[r2SCAN+rVV10] uncovered (10-10) surface of beta-phase Si₃N₄, etch step F2(g) → 2 F (each on 1 Si), with the surface's N-Si and N-Si and N-Si parted (F2 breaking its F-F bond), A_cell = 1.32 nm²: zero-point term in the energy of reaction, referenced to the separated reactants = 0.08 eV
[r2SCAN+rVV10] Ge-terminated Si(001)-(2×1), clean apart from the reaction site, with Ge as the top atomic layer, reaction GeCl3* → GeCl2* + Cl* (decomposition of an adsorbed fragment; the group's Cl moves to a surface Ge atom that is two bonds from its site, and its Ge atom bonds to a surface Ge atom that is two bonds from its site) at the two atoms of one dimer (Ge-GeCl3 and Ge-Cl), in-plane supercell area 2.36 nm² (remark: a state with two lone dangling bonds may have a lower, spin-polarized form): difference in zero-point energy between products and reactants (products minus reactants) = 0.01 eV